DFT results

amorphous Ga-Zn mixed oxide with a molar Ga-to-Zn ratio of 1:1, O atom (bonded to 1 Ga and 2 Zn; 3.50 Å from the defect) at an O vacancy (charge +2; the missing O was bonded to 1 Ga and 3 Zn; nearest metals Ga at 2.1 Å, Zn at 2.2 Å, Zn at 2.2 Å, Zn at 2.2 Å and Ga at 3.0 Å) by r2SCAN (remark: not checked against measurements; a learned potential made the glass; includes a lasting rearrangement of the glass; without the cell's charged background, about 0.2 eV higher per unit of positive charge; with the core hole its sign may differ) => O 1s binding energy shift in the initial-state approximation, relative to the O mean in the pristine film -0.03 eV, initial-state chemical shift of the O 1s XPS binding energy from the same atom's defect-free value 0.32 eV
Ru(EtCp)2 adsorbed on Ru(10-15) by detailed balance with unit sticking on rev-vdW-DF2 (remark: this method missed its lab check on binding energies) => log10 of the desorption rate constant in s⁻¹ at 200 °C -16.8, log10 of the desorption rate constant in s⁻¹ at 300 °C -10.9, log10 of the desorption rate constant in s⁻¹ at 400 °C -6.7
gaseous GaH2(NEt2), name: (diethylamido)dihydridogallium by CCSD(T)//ωB97X-D3(BJ) => vertical ionization energy 8.25 eV
HZO (HfZrO4) (space group Cmmm, orthorhombic), Mg on the Hf site by HSE06 => shortest Mg–O bond length, q = +2 1.86 Å, displacement of Mg from the lattice site in charge state +2 0.51 Å, shortest Mg–O bond length, q = +1 1.92 Å, displacement of Mg from the lattice site in charge state +1 0.40 Å, shortest Mg–O bond length, q = -2 2.11 Å, displacement of Mg from the lattice site in charge state -2 0.02 Å
gas-phase reaction BH2(NH2) → BH + NH3 by transition-state theory on PBE0-D3(BJ) (remark: not checked against measurements; the saddle lies below the separated products) => log10[k∞(200 °C)/s⁻¹] -39.3, log10[k∞(300 °C)/s⁻¹] -29.4, log10[k∞(400 °C)/s⁻¹] -22.5
diamond cubic silicon (space group Fd-3m, cubic), Nb substitutional, charge 0, spin 1/2, about D2d symmetry, nucleus: Si with 4 Si at 2.34 to 2.36 Å, 3.88 Å from the atom with the most spin, mean of 8 alike by r²SCAN on HSE06 geometries => net spin within the atom's Voronoi cell 0.012 electrons
gas-phase ion-pair formation e⁻ + HfH(NMe2)2 → HfH(NMe2)⁺ + NMe2⁻ + e⁻ by ωB97M-V//ωB97X-D3(BJ) (remark: not checked against measurements) => thermochemical threshold at 0 K 9.81 eV
OH-terminated amorphous SiO2 (4.1 OH nm⁻²), reaction O-H* + MoCl5 → O-MoCl4* + HCl at a full inhibitor layer of acetic acid (bound by AcOH + OH* → C2H3O2* + H2O; 3.4 per nm²), simulation cell cross-section 1.45 nm² by r²SCAN+rVV10 (remark: one patch of a glass that a learned potential made; the slab has a lower form) => r‡(H–Cl) for the reacting atoms 1.45 Å, r‡(Mo–O) for the reacting atoms 2.06 Å, r‡(O–H) for the reacting atoms 1.34 Å, r‡(Mo–Cl) for the reacting atoms 2.66 Å
wurtzite AlN (space group P63mc), N on Al's site, net spin 0 μB at charge 0 and 1 μB at charge -1, in a metastable form at charge -1 by HISS (remark: a lower electronic state was found; such values missed their lab check) => vertical photoluminescence energy for electron capture at charge 0 0.27 eV, optical ionization energy (vertical) for electron detrapping from charge -1 4.83 eV, classical (Franck-Condon) emission energy for radiative hole capture at charge -1 1.79 eV, vertical photoionization energy for hole emission from charge state 0 6.34 eV
perovskite polymorph of CaZrO3, pseudomorphic (001) layer, biaxial strain ε_∥ = +3%, Cc by r²SCAN+rVV10 (remark: not checked against measurements) => strain energy with respect to the stress-free structure 140.7 meV per formula unit, average in-plane stress (tensile positive) 5.9 GPa
gaseous ZrMe2, name: dimethylzirconium by ωB97X-D3(BJ) (remark: a ground state's spin is unsure) => centre-to-ligand Zr–C distance 2.212 Å, C–Zr–C valence angle 119 degrees
gas-phase reaction GeCl3(NHEt) → GeCl3(NH2) + C2H4 by PBE0-D3(BJ) => absolute wavenumber of the transition state's imaginary normal mode 2000 cm^-1, r‡(C···H), breaking 1.420 Å, r‡(N···C), breaking 1.970 Å, length of the incipient N-H bond at the first-order saddle point 1.322 Å
C dangling bond (backed by three C, a C on a Si site of the top layer) with added F near the interface of SiO2 on the polar faces of 4H-SiC (model 4), 1.1 Å deep in 4H-SiC, interface 1, Si-face (0001) 4H-SiC/SiO2 by HISS (remark: one site in one model; shallow levels aren't counted; a lower structure may be missing) => q (stable for all E_F in the 4H-SiC gap) 0.00 e
yttrium-substituted HfO2 in the polar oIII phase (Pca2_1, 12.5 cat.% dopant aggregated on neighboring cation sites, compensated by V_O on 3.12% of the O sublattice), relaxed lattice, Hf28Y4O62 simulation cell by HSE06 => average clamped static dielectric constant 24.4, static relative permittivity ε_r along the long axis a at constant strain 20.1, static dielectric constant along b at fixed strain 23.4, ε_33^S (static, polar axis c) 29.7
amorphous In-Zn oxide (In:Zn = 1:5), O atom (bonded to 4 Zn; 3.90 Å from the defect) at an O vacancy (charge +2; the missing O was bonded to 4 Zn; nearest metals Zn at 1.7 Å, Zn at 2.1 Å, Zn at 2.9 Å, Zn at 2.9 Å and Zn at 3.0 Å) by r2SCAN (remark: such values missed their lab check; a learned potential made the glass) => ¹⁷O quadrupolar coupling constant C_Q 1.95 MHz, asymmetry η_Q of the quadrupole coupling tensor 0.76
0.25 ML O(fcc)/Ir(111)-(2×2), N atom (in C6H19N3Si; bonded to H, 2 C and Si) of reacted SiH(NMe2)3 (rearranged), adsorption density 0.98 nm⁻² by RPBE ΔSCF on r²SCAN+rVV10 geometries (remark: not checked against measurements; other products may be lower; the hole is probably overscreened in this small cell) => ΔE_B(N 1s) relative to gas-phase 3DMAS (N bound to 2 C and Si), with Φ of the adsorbate-free surface added to the adsorbate's E_B 2.61 eV
conversion of adsorbed CH3C(O)2CHC(CH2)O and adsorbed oxygen into adsorbed CH3C(O)2CC(CH2)O and adsorbed OH on Rh(211) by optB88-vdW//rev-vdW-DF2 (remark: the same calculation in rev-vdW-DF2 missed its lab check) => barrier height from the separately adsorbed reactants 1.69 eV
a-InGaZnO4, O atom (bonded to 1 In and 3 Zn; 2.86 Å from the defect) at an O vacancy (charge +2; the missing O was bonded to 1 Ga and 2 Zn; nearest metals Zn at 1.9 Å, Ga at 2.1 Å, Zn at 2.6 Å, Zn at 2.8 Å and Zn at 3.3 Å) by r2SCAN (remark: not checked against measurements; a learned potential made the glass; without the cell's charged background, about 0.2 eV higher per unit of positive charge; with the core hole its sign may differ) => O 1s binding energy shift in the initial-state approximation, relative to the O mean in the pristine film 0.60 eV, initial-state chemical shift of the O 1s XPS binding energy from the same atom's defect-free value 0.28 eV
gas-phase dissociative ionization e⁻ + MgCl(NHMe) → Mg(NHMe) + Cl⁺ + 2 e⁻ by r²SCAN-D4//ωB97X-D3(BJ) (remark: not checked against measurements) => thermochemical threshold at 0 K 17.79 eV
gaseous Ta(NH2), name: amidotantalum by B2GP-PLYP-D3(BJ)//ωB97X-D3(BJ) (remark: not checked against measurements; spin-contaminated; not a one-electron transition, so may not be a spectrum's first strong band) => vertical ionization energy 6.92 eV
clean RuAl(110), Si atom (bonded to 4 C) of intact adsorbed SiMe4, adsorption density 1.00 nm⁻² by r²SCAN+rVV10 => d_min(Si–C) 1.87 Å, d_max(Si–C) 1.88 Å, z − z(top heavy atom of the adsorbate-free surface) 4.0 Å
the aqueous equilibrium [CrF(H2O)5]²⁺ + F⁻ ⇌ [CrF2(H2O)4]⁺ + H2O by ωB97M-V/C-PCM//B3LYP-D4 with no outer waters (remark: the same calculation in ωB97M-V/SMD missed its lab check) => log10 of the stability constant at 25 °C 25.9
Pb3Sr (space group Pm-3m, cubic), structure optimized with r2SCAN by r²SCAN + Boltzmann transport with a constant relaxation time (remark: this method missed its lab check on Hall coefficients for a constant mean free path; the lattice has imaginary phonons at 295 K in one or more functionals) => initial slope dρ_H/dB of the ordinary Hall resistivity at 295 K (negative if electron-like) -10.4 ×10⁻¹⁰ m³/C
OH adsorbed on the O-precovered (10.7 nm⁻²), Al/Ni-terminated NiAl(110) surface, cell cross-section 0.94 nm^2 by rev-vdW-DF2 (remark: the surface itself rearranges; an adsorbed state may be short-lived) => net Bader charge of the adsorbate -0.88 e, adsorption-induced work function shift Δφ -0.76 eV, highest harmonic wavenumber of the adsorbate 3625 cm^-1